Relaxed structures from a DFT study of Pd on Ta's site in Ta2O5 (C2/c)

They can include metastable forms and reference structures, such as a clean host or a free molecule. Learned potentials proposed many of the starting structures, and made any amorphous part.

A periodic cell (O120PdTa47, charge -5), relaxed in r2SCAN with forces of up to 0.11 eV/Å left:
168
Lattice="-12.8228 0 -0.0563 -3.7247 7.3006 -10.7666 -3.7247 -7.3006 -10.7666" pbc="T T T"
O -8.258 -0.231 -20.977
Pd -7.034 0.968 -19.868
O -10.638 -0.346 -19.533
O -13.143 0.248 -18.983
O -15.973 -0.283 -18.702
O -12.109 -2.107 -18.189
O -18.421 0.333 -17.982
Ta -16.731 1.279 -17.671
Ta -10.28 -1.179 -17.648
Ta -6.716 -1.121 -17.472
O -8.522 -0.481 -17.48
Ta -13.14 1.22 -17.401
O -14.878 1.919 -17.444
O -17.678 -2.092 -16.893
O -11.255 0.336 -16.855
O -17.654 2.819 -16.818
O -7.358 -2.673 -16.326
O -13.742 -0.298 -16.286
O -7.353 2.177 -16.249
O -10.277 -2.179 -16.069
O -16.62 0.292 -16.005
O -10.232 2.678 -16.025
O -12.761 -2.814 -15.51
O -12.742 2.075 -15.477
O -6.368 -0.356 -15.444
Ta -17.301 -1.174 -15.002
O -9.116 -4.365 -14.857
Ta -10.889 -3.664 -14.933
O -15.557 -1.971 -14.857
Ta -10.917 1.19 -14.918
Ta -17.344 3.688 -14.854
Ta -7.337 -3.626 -14.761
O -9.129 0.485 -14.811
O -15.56 2.945 -14.786
Ta -13.776 -1.295 -14.707
Ta -7.363 1.193 -14.706
Ta -13.791 3.638 -14.72
O -5.53 -2.774 -14.163
O -11.927 -0.345 -14.203
O -11.866 4.468 -14.181
O -5.511 2.092 -14.103
O -14.398 -4.579 -13.703
O -8.047 -2.159 -13.622
O -14.467 0.254 -13.629
O -8.018 2.707 -13.583
O -14.323 5.106 -13.62
O -17.324 -5.114 -13.394
O -10.875 -2.711 -13.363
O -17.341 -0.299 -13.362
O -10.892 2.126 -13.331
O -17.331 4.663 -13.321
O -7.049 -4.498 -12.813
O -13.373 -2.052 -12.85
O -7.023 0.325 -12.767
O -13.404 2.734 -12.797
O -7.018 5.248 -12.725
Ta -11.601 -6.078 -12.236
O -9.864 -5.298 -12.166
Ta -5.169 -3.583 -12.241
O -16.245 -2.882 -12.155
Ta -11.65 -1.245 -12.24
O -9.826 -0.498 -12.162
Ta -5.177 1.191 -12.199
Ta -11.551 3.646 -12.221
Ta -8.086 -6.004 -12.07
Ta -14.443 1.22 -12.065
O -16.229 1.918 -12.139
O -9.782 4.357 -12.126
Ta -8.086 -1.208 -12.039
Ta -7.992 3.69 -12.019
Ta -14.405 6.139 -12.007
Ta -5.099 6.223 -12.015
Ta -14.556 -3.855 -11.937
O -12.584 -4.528 -11.47
O -6.195 -2.076 -11.458
O -12.613 0.343 -11.48
O -12.541 5.151 -11.532
O -6.253 2.67 -11.445
O -15.196 -5.264 -11.134
O -15.15 4.554 -10.991
O -8.699 -2.699 -10.913
O -15.103 -0.279 -10.925
O -8.735 2.157 -10.91
O -8.767 7.07 -10.935
O -5.205 4.851 -10.759
O -11.549 -7.026 -10.665
O -5.228 -4.603 -10.698
O -11.564 -2.143 -10.658
O -5.158 0.246 -10.611
O -11.565 2.674 -10.645
O -13.995 6.79 -10.217
O -7.719 -5.199 -10.124
O -14.108 -2.811 -10.116
O -7.689 -0.354 -10.096
O -14.094 2.081 -10.117
O -7.703 4.51 -10.078
Ta -5.764 -6.175 -9.636
O -10.468 -4.365 -9.458
Ta -12.27 -3.698 -9.531
Ta -5.847 -1.26 -9.521
Ta -12.257 1.192 -9.539
Ta -5.843 3.58 -9.505
O -10.492 5.353 -9.484
Ta -12.322 6.111 -9.529
O -4.065 -1.954 -9.408
Ta -15.105 -1.264 -9.364
O -10.49 0.465 -9.433
Ta -8.716 1.184 -9.36
O -4.062 2.874 -9.372
Ta -15.124 3.635 -9.397
Ta -8.755 6.088 -9.378
Ta -8.697 -3.703 -9.339
O -6.853 -2.789 -8.778
O -13.28 -0.342 -8.801
O -6.881 2.042 -8.773
O -13.277 4.486 -8.802
O -13.081 -5.149 -8.68
O -9.357 -2.16 -8.238
O -2.97 0.248 -8.201
O -9.38 2.687 -8.249
O -2.951 5.13 -8.236
O -2.95 -4.565 -8.128
O -5.856 -5.175 -7.959
O -12.226 -2.644 -7.989
O -5.848 -0.287 -7.953
O -12.262 2.146 -7.965
O -5.845 4.592 -7.965
O -8.39 -4.537 -7.418
O -14.739 -2.056 -7.427
O -8.351 0.332 -7.403
O -14.773 2.76 -7.433
Ta -6.452 -3.733 -6.885
Ta -12.954 3.671 -6.861
Ta -12.888 -1.207 -6.844
Ta -6.527 1.208 -6.826
O -11.161 4.356 -6.772
O -4.748 -2.916 -6.704
O -11.118 -0.5 -6.738
O -4.743 1.914 -6.738
Ta -9.386 3.662 -6.68
Ta -2.935 -3.633 -6.64
Ta -9.332 -1.242 -6.642
Ta -2.965 1.213 -6.631
O -7.527 -2.114 -6.087
O -13.936 0.349 -6.112
O -7.529 2.76 -6.115
O -10.052 -2.729 -5.553
O -10.03 2.135 -5.603
O -3.597 -0.275 -5.491
O -12.914 -2.145 -5.259
O -6.496 0.246 -5.265
O -12.941 2.705 -5.294
O -9.005 -0.36 -4.716
O -2.616 2.097 -4.708
O -2.601 -2.752 -4.597
Ta -7.184 -1.276 -4.152
Ta -13.601 1.182 -4.17
O -11.819 0.507 -4.124
O -5.388 -1.938 -4.023
Ta -10.048 1.236 -3.986
Ta -3.617 -1.221 -3.887
O -8.178 2.081 -3.438
O -1.791 -0.315 -3.303
O -4.364 0.305 -2.866
O -7.186 -0.283 -2.59
O -9.678 0.351 -2.074
O -12.399 -0.509 -1.634
O -2.629 0.39 -0.795

A periodic cell (O50PdTa19, charge +3), relaxed in HSE06 with forces of up to 0.29 eV/Å left:
70
Lattice="6.4114 -7.3006 0.0282 -7.7548 -2.4335 5.341 -5.068 -7.3006 -5.3974" pbc="T T T"
O 1.288 -13.809 -4.53
Ta -1.052 -13.232 -4.18
Ta -3.687 -10.772 -3.945
Pd -3.4 -6.182 -3.679
O -1.764 -14.91 -3.353
O -1.767 -10.05 -3.353
O -4.285 -9.322 -2.86
O 2.184 -12.008 -2.757
O -0.762 -12.424 -2.571
O -7.201 -9.988 -2.561
O -0.726 -7.573 -2.518
O -3.282 -11.741 -2.086
O 3.143 -9.423 -2.023
O -3.189 -6.962 -1.888
Ta -7.85 -8.501 -1.5
Ta -4.171 -13.2 -1.373
Ta -1.355 -10.865 -1.437
O -6.03 -12.801 -1.297
O 0.402 -10.256 -1.325
O -6.073 -7.818 -1.342
Ta -1.348 -6.09 -1.339
Ta 2.138 -6.103 -1.343
O 0.395 -5.353 -1.32
Ta 2.181 -10.985 -1.215
Ta -4.318 -8.541 -1.159
O -2.629 -14.324 -0.669
O -8.873 -11.785 -0.719
O -2.423 -9.395 -0.679
O 3.962 -6.945 -0.666
O -2.403 -4.528 -0.649
O -4.925 -10.086 -0.189
O -4.925 -5.166 -0.15
O 1.485 -7.536 -0.121
O 1.467 -2.592 -0.131
O -5.76 -15.447 0.078
O -7.969 -14.271 0.101
O -1.515 -11.948 0.058
O -7.958 -9.437 0.11
O -1.44 -2.142 0.137
O -1.404 -7.044 0.212
O -4.027 -12.645 0.637
O -3.938 -2.775 0.647
O -10.32 -10.015 0.704
O -3.939 -7.668 0.67
O 2.383 -5.162 0.732
Ta -8.514 -6.098 1.195
O -6.713 -11.682 1.316
Ta -8.451 -10.967 1.259
O -0.311 -9.244 1.344
Ta -2.084 -8.55 1.292
O -6.746 -6.799 1.278
Ta -2.12 -3.651 1.252
Ta -4.93 -11.03 1.426
Ta 1.438 -8.515 1.419
Ta -4.972 -6.125 1.411
O -0.326 -4.294 1.384
O -3.142 -10.102 1.974
O -9.475 -7.688 2.05
O -3.119 -5.196 2.016
O -5.653 -9.492 2.462
O -5.643 -4.597 2.471
O 0.787 -7.053 2.604
O -8.553 -5.145 2.744
O -2.14 -7.584 2.843
O -4.631 -6.962 3.331
O -4.625 -2.078 3.329
Ta -2.779 -10.954 3.925
Ta -2.775 -6.035 3.912
O -1.003 -10.293 3.964
Ta -5.607 -3.632 3.993

A periodic cell (O50PdTa19, charge +3, net moment 2 μB), relaxed in HSE06 with forces of up to 0.67 eV/Å left:
70
Lattice="6.4114 -7.3006 0.0282 -7.7548 -2.4335 5.341 -5.068 -7.3006 -5.3974" pbc="T T T"
O 1.276 -13.813 -4.533
Ta -1.095 -13.23 -4.182
Ta -3.696 -10.76 -3.946
Pd -3.404 -6.135 -3.638
O -1.769 -10.048 -3.36
O -1.769 -14.914 -3.343
O -4.284 -9.293 -2.879
O 2.169 -11.971 -2.753
O -0.778 -12.423 -2.577
O -7.201 -9.992 -2.549
O -0.72 -7.582 -2.526
O -3.292 -11.726 -2.091
O 3.156 -9.405 -2.013
O -3.193 -6.939 -1.869
Ta -7.856 -8.514 -1.488
Ta -4.161 -13.195 -1.369
Ta -1.355 -10.871 -1.438
Ta 2.132 -6.109 -1.36
O -6.026 -12.831 -1.277
O 0.401 -10.25 -1.323
O -6.079 -7.827 -1.331
Ta -1.348 -6.087 -1.343
O 0.395 -5.351 -1.325
Ta 2.185 -10.969 -1.21
Ta -4.316 -8.536 -1.164
O -2.632 -14.33 -0.661
O -8.868 -11.797 -0.727
O -2.423 -9.396 -0.686
O 3.958 -6.94 -0.666
O -2.403 -4.522 -0.641
O -4.921 -10.084 -0.193
O 1.488 -7.536 -0.125
O -4.924 -5.154 -0.148
O 1.471 -2.588 -0.135
O -5.805 -15.465 0.061
O -7.98 -14.279 0.108
O -1.515 -11.951 0.054
O -8.003 -9.456 0.119
O -1.432 -2.136 0.147
O -1.397 -7.043 0.21
O -4.017 -12.642 0.638
O -10.317 -10.029 0.689
O -3.932 -7.672 0.661
O 2.353 -5.161 0.728
O -3.931 -2.765 0.664
Ta -8.505 -6.103 1.205
O -6.684 -11.709 1.321
Ta -8.413 -10.996 1.27
O -0.306 -9.248 1.339
Ta -2.074 -8.553 1.283
O -6.742 -6.809 1.274
Ta -2.121 -3.649 1.257
Ta -4.903 -11.029 1.423
Ta 1.439 -8.511 1.42
Ta -4.964 -6.132 1.392
O -0.328 -4.291 1.392
O -3.132 -10.101 1.975
O -3.116 -5.201 2.018
O -9.47 -7.663 2.072
O -5.656 -9.493 2.444
O -5.654 -4.608 2.441
O 0.789 -7.053 2.611
O -8.538 -5.135 2.748
O -2.14 -7.593 2.838
O -4.632 -6.967 3.328
O -4.63 -2.086 3.326
Ta -2.767 -10.951 3.932
Ta -2.778 -6.05 3.91
O -0.985 -10.29 3.963
Ta -5.597 -3.657 3.961

A periodic cell (O50PdTa19, charge +2, net moment 3 μB), relaxed in HSE06 with forces of up to 0.13 eV/Å left:
70
Lattice="6.4114 -7.3006 0.0282 -7.7548 -2.4335 5.341 -5.068 -7.3006 -5.3974" pbc="T T T"
Ta -0.891 -13.318 -4.149
Ta -3.653 -10.905 -3.952
O -5.315 -6.843 -4.012
Pd -3.526 -6.044 -3.773
O -1.782 -14.936 -3.356
O -1.772 -10.074 -3.367
O 2.109 -11.887 -2.818
O -4.278 -9.437 -2.832
O -0.781 -12.436 -2.568
O -7.211 -10.01 -2.578
O -0.783 -7.573 -2.567
O -3.282 -11.805 -2.051
O 3.146 -9.393 -2
O -3.298 -6.912 -1.993
Ta -7.873 -8.521 -1.502
Ta -1.407 -10.892 -1.432
O -6.1 -7.835 -1.373
Ta -1.415 -6.078 -1.428
O 0.352 -5.373 -1.352
Ta -4.241 -13.3 -1.308
O -6.059 -12.745 -1.326
O 0.356 -10.25 -1.338
Ta 2.117 -6.082 -1.295
Ta 2.147 -10.946 -1.245
Ta -4.315 -8.509 -1.25
O -2.548 -14.303 -0.682
O -8.882 -11.833 -0.704
O -2.455 -9.391 -0.704
O 3.963 -6.963 -0.66
O -2.444 -4.526 -0.68
O -4.963 -10.011 -0.166
O -4.945 -5.143 -0.154
O -5.026 -14.974 -0.15
O 1.465 -7.538 -0.119
O 1.474 -2.604 -0.082
O -7.817 -14.365 0.089
O -1.468 -11.925 0.091
O -8.034 -9.478 0.095
O -1.449 -7.04 0.122
O -1.449 -2.168 0.136
O -3.96 -12.533 0.644
O -10.38 -10.006 0.649
O -3.95 -7.652 0.648
O -3.952 -2.774 0.646
O 2.47 -5.185 0.705
Ta -8.439 -11.021 1.246
Ta -8.516 -6.086 1.202
Ta -2.126 -3.673 1.24
O -6.702 -11.674 1.328
O -0.333 -9.225 1.327
Ta -2.103 -8.529 1.254
O -6.752 -6.804 1.277
O -0.331 -4.332 1.349
Ta -4.913 -10.965 1.408
Ta 1.43 -8.522 1.42
Ta -4.972 -6.127 1.382
O -3.129 -10.079 1.976
O -9.548 -7.64 1.982
O -3.137 -5.206 2.01
O -5.64 -9.476 2.503
O -5.677 -4.623 2.484
O 0.785 -7.05 2.587
O -2.129 -7.561 2.798
O -8.532 -5.133 2.763
O -4.627 -6.962 3.347
O -4.648 -2.107 3.319
Ta -2.787 -10.954 3.943
Ta -2.788 -6.07 3.923
O -1.009 -10.26 4.027
Ta -5.647 -3.652 3.996

A periodic cell (O50PdTa19, charge +1, net moment 2 μB), relaxed in HSE06 with forces of up to 0.16 eV/Å left:
70
Lattice="6.4114 -7.3006 0.0282 -7.7548 -2.4335 5.341 -5.068 -7.3006 -5.3974" pbc="T T T"
Ta -0.667 -13.426 -4.121
Ta -3.617 -10.964 -3.991
O -5.357 -6.762 -4.013
Pd -3.547 -6.044 -3.774
O -1.784 -10.061 -3.376
O -1.771 -14.946 -3.344
O 2.108 -11.88 -2.815
O -4.286 -9.465 -2.837
O -0.797 -12.406 -2.58
O -7.214 -10.018 -2.573
O -0.791 -7.569 -2.577
O -3.302 -11.804 -2.049
O 3.148 -9.391 -1.991
O -3.311 -6.912 -1.998
Ta -1.405 -10.928 -1.455
Ta -7.872 -8.522 -1.494
Ta -1.416 -6.071 -1.436
Ta -4.253 -13.295 -1.301
O -6.068 -12.743 -1.332
O 0.352 -10.242 -1.335
Ta -4.302 -8.524 -1.285
O -6.11 -7.857 -1.332
O 0.352 -5.378 -1.344
Ta 2.137 -10.939 -1.242
Ta 2.135 -6.059 -1.232
O -2.561 -14.308 -0.673
O -8.882 -11.827 -0.71
O -2.463 -9.394 -0.707
O -2.443 -4.524 -0.684
O 3.969 -6.957 -0.644
O -4.964 -10.008 -0.151
O -4.951 -5.141 -0.162
O -5.001 -14.976 -0.147
O 1.462 -7.548 -0.117
O 1.466 -2.593 -0.087
O -7.852 -14.342 0.086
O -1.48 -11.928 0.088
O -8.033 -9.482 0.103
O -1.453 -7.041 0.109
O -1.451 -2.163 0.136
O -10.398 -10.014 0.648
O -3.949 -7.655 0.643
O -3.953 -2.772 0.65
O -3.968 -12.522 0.655
O 2.453 -5.169 0.67
Ta -8.449 -11.021 1.24
Ta -2.104 -8.537 1.239
Ta -8.534 -6.089 1.21
Ta -2.12 -3.673 1.244
O -6.705 -11.672 1.334
O -0.325 -9.21 1.328
O -6.759 -6.792 1.282
O -0.332 -4.335 1.333
Ta -4.924 -10.943 1.425
Ta 1.445 -8.511 1.433
Ta -4.969 -6.135 1.371
O -3.116 -10.079 1.987
O -9.545 -7.638 1.987
O -3.139 -5.203 1.989
O -5.614 -9.473 2.549
O -5.663 -4.627 2.476
O 0.784 -7.041 2.588
O -2.136 -7.557 2.783
O -8.537 -5.137 2.769
O -4.627 -6.952 3.332
O -4.652 -2.111 3.329
Ta -2.787 -10.945 3.946
Ta -2.805 -6.079 3.925
O -1.01 -10.259 3.981
Ta -5.659 -3.655 3.994

A periodic cell (O50PdTa19, net moment 1 μB), relaxed in HSE06 with forces of up to 0.22 eV/Å left:
70
Lattice="6.4114 -7.3006 0.0282 -7.7548 -2.4335 5.341 -5.068 -7.3006 -5.3974" pbc="T T T"
Ta -0.657 -13.441 -4.12
Ta -3.615 -10.966 -3.997
O -5.345 -6.782 -4.044
Pd -3.524 -6.082 -3.801
O -1.771 -14.943 -3.376
O -1.796 -10.073 -3.374
O 2.12 -11.898 -2.821
O -4.288 -9.485 -2.827
O -0.784 -12.421 -2.575
O -7.195 -10.009 -2.593
O -0.797 -7.556 -2.565
O -3.292 -11.819 -2.035
O 3.129 -9.393 -2.001
O -3.294 -6.932 -2.013
Ta -1.412 -10.931 -1.471
Ta -7.852 -8.523 -1.484
O -6.087 -7.824 -1.375
Ta -1.424 -6.067 -1.429
Ta -4.254 -13.304 -1.298
O -6.062 -12.746 -1.328
Ta 2.127 -10.953 -1.261
O 0.347 -10.25 -1.343
Ta -4.305 -8.514 -1.284
O 0.347 -5.383 -1.337
Ta 2.131 -6.062 -1.221
O -2.543 -14.304 -0.673
O -8.874 -11.833 -0.714
O -2.459 -9.391 -0.707
O -2.451 -4.523 -0.692
O 3.967 -6.958 -0.648
O -4.988 -14.98 -0.154
O -4.962 -9.996 -0.147
O 1.459 -7.554 -0.108
O -4.959 -5.124 -0.144
O 1.437 -2.697 -0.14
O -7.845 -14.348 0.089
O -1.486 -11.917 0.09
O -7.856 -9.462 0.083
O -1.463 -7.035 0.112
O -1.46 -2.168 0.117
O -10.362 -10.084 0.607
O -3.956 -2.774 0.645
O -3.987 -12.526 0.659
O -3.96 -7.63 0.653
O 2.466 -5.19 0.684
Ta -8.566 -10.934 1.206
Ta -2.128 -8.537 1.243
Ta -8.534 -6.084 1.205
Ta -2.114 -3.672 1.24
O -6.77 -11.621 1.31
O -0.337 -9.194 1.332
O -6.758 -6.767 1.303
O -0.337 -4.345 1.339
Ta -4.999 -10.956 1.415
Ta 1.448 -8.528 1.441
Ta -4.977 -6.081 1.415
O -3.136 -10.076 1.984
O -9.526 -7.647 1.969
O -3.122 -5.203 1.995
O -5.62 -9.473 2.561
O 0.786 -7.046 2.594
O -5.619 -4.606 2.556
O -2.135 -7.555 2.788
O -8.545 -5.135 2.768
O -4.618 -6.961 3.349
O -4.627 -2.094 3.334
Ta -2.801 -10.945 3.926
Ta -2.804 -6.077 3.938
O -1.027 -10.252 3.99
Ta -5.668 -3.602 4.112

A periodic cell (O50PdTa19, charge -1), relaxed in HSE06 with forces of up to 0.20 eV/Å left:
70
Lattice="6.4114 -7.3006 0.0282 -7.7548 -2.4335 5.341 -5.068 -7.3006 -5.3974" pbc="T T T"
Ta -0.645 -13.437 -4.136
O -5.336 -6.767 -4.069
Ta -3.624 -11.009 -3.948
Pd -3.516 -6.063 -3.823
O -1.759 -14.949 -3.39
O -1.797 -10.073 -3.374
O 2.124 -11.893 -2.819
O -4.291 -9.491 -2.819
O -0.77 -12.437 -2.581
O -7.188 -10.001 -2.607
O -0.796 -7.552 -2.57
O -3.287 -11.856 -2.016
O 3.121 -9.389 -2.001
O -3.29 -6.935 -2.006
Ta -1.474 -10.981 -1.473
Ta -7.855 -8.506 -1.476
O -6.094 -12.675 -1.379
O 0.315 -10.279 -1.362
O -6.077 -7.826 -1.381
Ta -1.441 -6.061 -1.434
Ta 2.092 -10.945 -1.266
Ta -4.298 -8.505 -1.288
O 0.341 -5.392 -1.341
Ta -4.357 -13.478 -1.195
Ta 2.126 -6.062 -1.224
O -2.43 -14.262 -0.686
O -8.874 -11.826 -0.715
O -2.461 -9.394 -0.697
O 3.971 -6.959 -0.66
O -2.458 -4.525 -0.7
O -4.967 -14.88 -0.147
O -4.962 -9.981 -0.138
O 1.465 -7.569 -0.125
O -4.963 -5.125 -0.139
O 1.451 -2.699 -0.094
O -7.868 -14.332 0.08
O -1.457 -11.896 0.127
O -7.848 -9.467 0.08
O -1.459 -7.033 0.109
O -1.46 -2.166 0.111
O -10.351 -10.073 0.605
O -3.959 -2.777 0.639
O -3.961 -12.5 0.67
O -3.956 -7.625 0.657
O 2.46 -5.207 0.68
Ta -8.574 -10.938 1.211
Ta -2.122 -8.54 1.236
Ta -8.523 -6.085 1.197
Ta -2.126 -3.662 1.236
O -6.769 -11.621 1.305
O -0.335 -9.194 1.333
O -6.75 -6.773 1.318
O -0.349 -4.35 1.32
Ta -4.998 -10.96 1.409
Ta 1.448 -8.51 1.449
Ta -4.976 -6.079 1.423
O -3.13 -10.072 1.988
O -9.517 -7.639 1.959
O -3.132 -5.198 1.99
O -5.615 -9.471 2.556
O 0.79 -7.049 2.566
O -5.622 -4.61 2.573
O -2.136 -7.55 2.78
O -8.543 -5.138 2.77
O -4.626 -6.964 3.344
O -4.616 -2.102 3.334
Ta -2.8 -10.951 3.917
Ta -2.79 -6.058 3.931
O -1.027 -10.257 3.995
Ta -5.669 -3.611 4.139

A periodic cell (O50PdTa19, charge -2, net moment 1 μB), relaxed in HSE06 with forces of up to 0.11 eV/Å left:
70
Lattice="6.4114 -7.3006 0.0282 -7.7548 -2.4335 5.341 -5.068 -7.3006 -5.3974" pbc="T T T"
Ta -0.695 -13.453 -4.137
O -5.503 -6.907 -4.073
Ta -3.639 -11.012 -3.94
Pd -3.523 -6.113 -3.847
O -1.808 -14.955 -3.367
O -1.799 -10.074 -3.39
O 2.12 -11.885 -2.817
O -4.298 -9.481 -2.824
O -0.769 -12.44 -2.565
O -7.187 -9.99 -2.607
O -0.789 -7.561 -2.573
O -3.289 -11.843 -2.031
O 3.136 -9.383 -2.006
O -3.28 -6.952 -1.995
Ta -1.464 -10.991 -1.484
Ta -7.859 -8.502 -1.471
Ta -1.449 -6.049 -1.459
O -6.09 -12.678 -1.367
O 0.318 -10.259 -1.375
O -6.08 -7.828 -1.362
Ta 2.094 -10.944 -1.292
Ta -4.294 -8.5 -1.291
O 0.341 -5.392 -1.316
Ta -4.357 -13.5 -1.176
Ta 2.114 -6.06 -1.23
O -2.421 -14.254 -0.673
O -8.857 -11.844 -0.728
O -2.465 -9.389 -0.701
O 3.942 -6.956 -0.674
O -2.46 -4.521 -0.693
O -4.964 -14.898 -0.169
O -4.955 -9.982 -0.138
O 1.459 -7.578 -0.127
O -4.953 -5.115 -0.144
O 1.44 -2.704 -0.099
O -7.872 -14.345 0.083
O -1.436 -11.865 0.121
O -7.842 -9.471 0.079
O -1.457 -7.029 0.106
O -1.466 -2.17 0.096
O -10.308 -10.127 0.581
O -3.948 -12.499 0.672
O -3.957 -7.621 0.657
O 2.405 -5.202 0.66
O -3.959 -2.769 0.659
Ta -8.568 -10.952 1.208
Ta -2.12 -8.527 1.215
Ta -8.509 -6.07 1.218
Ta -2.142 -3.65 1.233
O -6.752 -11.631 1.294
O -0.343 -9.204 1.337
O -6.726 -6.753 1.311
O -0.362 -4.339 1.328
Ta -4.99 -10.956 1.411
Ta -4.963 -6.066 1.421
Ta 1.44 -8.511 1.454
O -3.136 -10.052 1.99
O -9.366 -7.565 2.043
O -3.118 -5.198 1.991
O -5.636 -9.473 2.547
O 0.775 -7.045 2.565
O -5.605 -4.607 2.571
O -2.133 -7.553 2.775
O -8.504 -5.069 2.764
O -4.626 -6.97 3.339
O -4.62 -2.103 3.345
Ta -2.788 -10.925 3.92
Ta -2.781 -6.074 3.936
O -1.013 -10.235 4.011
Ta -5.665 -3.621 4.152

A periodic cell (O50PdTa19, charge -3, net moment 2 μB), relaxed in HSE06 with forces of up to 0.14 eV/Å left:
70
Lattice="6.4114 -7.3006 0.0282 -7.7548 -2.4335 5.341 -5.068 -7.3006 -5.3974" pbc="T T T"
Ta -0.7 -13.446 -4.141
O -5.528 -6.925 -4.081
Ta -3.633 -11.003 -3.936
Pd -3.574 -6.122 -3.873
O -1.8 -14.951 -3.361
O -1.778 -10.079 -3.399
O 2.053 -11.791 -2.79
O -4.281 -9.461 -2.832
O -0.756 -12.439 -2.559
O -7.178 -9.986 -2.601
O -0.797 -7.564 -2.578
O -3.265 -11.796 -2.059
O 3.141 -9.364 -1.992
O -3.267 -6.986 -1.839
Ta -1.458 -10.994 -1.477
Ta -7.856 -8.497 -1.471
Ta -1.494 -6.07 -1.46
O -6.099 -12.627 -1.403
Ta 2.08 -10.922 -1.266
O 0.298 -10.225 -1.332
Ta -4.293 -8.505 -1.274
O -6.079 -7.823 -1.35
O 0.325 -5.414 -1.319
Ta -4.374 -13.487 -1.208
Ta 2.096 -6.057 -1.231
O -8.829 -11.86 -0.757
O -2.429 -14.255 -0.679
O -2.459 -9.399 -0.681
O 3.945 -6.955 -0.676
O -2.463 -4.515 -0.684
O -5.014 -14.884 -0.339
O -4.947 -9.994 -0.124
O 1.471 -7.593 -0.143
O -4.956 -5.116 -0.129
O 1.447 -2.719 -0.116
O -7.863 -14.34 0.085
O -1.443 -11.883 0.121
O -7.827 -9.468 0.077
O -1.429 -7.027 0.134
O -1.459 -2.174 0.095
O -10.254 -10.21 0.538
O -3.957 -12.512 0.664
O -3.961 -7.642 0.699
O 2.402 -5.2 0.651
O -3.944 -2.752 0.707
Ta -8.564 -10.958 1.199
Ta -2.11 -8.527 1.213
Ta -8.531 -6.088 1.221
Ta -2.145 -3.65 1.238
O -6.738 -11.64 1.285
O -6.739 -6.761 1.315
O -0.357 -4.325 1.328
Ta -4.986 -10.968 1.424
O -0.335 -9.21 1.355
Ta -4.971 -6.077 1.428
Ta 1.44 -8.493 1.461
O -3.125 -10.059 1.997
O -9.396 -7.573 2.045
O -3.109 -5.21 1.982
O -5.636 -9.473 2.543
O 0.799 -6.988 2.496
O -5.592 -4.621 2.566
O -2.125 -7.565 2.783
O -8.516 -5.078 2.76
O -4.628 -6.976 3.343
O -4.619 -2.091 3.346
Ta -2.786 -10.921 3.922
Ta -2.763 -6.079 3.928
O -1.005 -10.251 4.006
Ta -5.65 -3.628 4.153

A periodic cell (O50PdTa19, charge -4, net moment 1 μB), relaxed in HSE06 with forces of up to 0.14 eV/Å left:
70
Lattice="6.4114 -7.3006 0.0282 -7.7548 -2.4335 5.341 -5.068 -7.3006 -5.3974" pbc="T T T"
Ta -0.735 -13.474 -4.153
O -5.703 -7.133 -4.121
Ta -3.648 -11.023 -3.919
Pd -3.565 -6.214 -3.799
O -1.773 -10.1 -3.421
O -1.863 -14.953 -3.326
O 2.089 -11.791 -2.781
O -4.29 -9.479 -2.827
O -7.18 -9.979 -2.609
O -0.817 -7.599 -2.578
O -0.728 -12.46 -2.547
O -3.248 -11.803 -2.075
O 3.154 -9.36 -1.988
O -3.294 -7.022 -1.768
Ta -1.437 -10.999 -1.512
Ta -7.878 -8.5 -1.47
Ta -1.573 -6.086 -1.54
O -6.1 -12.648 -1.374
O 0.307 -10.203 -1.368
Ta 2.087 -10.922 -1.267
Ta -4.327 -8.549 -1.254
O -6.098 -7.836 -1.34
O 0.294 -5.459 -1.265
Ta -4.378 -13.522 -1.165
Ta 2.047 -6.055 -1.229
O -8.818 -11.887 -0.759
O -2.42 -14.245 -0.664
O -2.471 -9.416 -0.686
O 3.902 -6.955 -0.688
O -2.476 -4.526 -0.68
O -4.999 -14.911 -0.301
O -4.962 -10.022 -0.117
O 1.462 -7.611 -0.128
O -4.949 -5.106 -0.129
O 1.434 -2.735 -0.113
O -7.853 -14.372 0.086
O -1.379 -11.833 0.109
O -7.828 -9.483 0.078
O -1.43 -7.033 0.128
O -1.466 -2.207 0.063
O -10.232 -10.256 0.541
O 2.37 -5.215 0.647
O -3.936 -12.508 0.672
O -3.979 -7.659 0.704
O -3.949 -2.752 0.73
Ta -8.551 -10.981 1.184
Ta -2.096 -8.499 1.169
Ta -8.496 -6.017 1.211
Ta -2.151 -3.648 1.229
O -6.72 -11.665 1.29
O -6.704 -6.732 1.284
O -0.367 -4.336 1.348
O -0.348 -9.242 1.359
Ta -4.954 -6.074 1.432
Ta -4.977 -10.965 1.463
Ta 1.418 -8.501 1.477
O -3.144 -10.039 2.007
O -3.095 -5.216 1.987
O -9.158 -7.485 2.132
O -5.68 -9.482 2.54
O 0.761 -7.011 2.524
O -5.58 -4.621 2.575
O -8.48 -4.988 2.743
O -2.128 -7.578 2.778
O -4.644 -6.985 3.348
O -4.627 -2.104 3.369
Ta -2.774 -10.879 3.931
Ta -2.754 -6.112 3.928
O -0.992 -10.223 4.029
Ta -5.655 -3.646 4.178
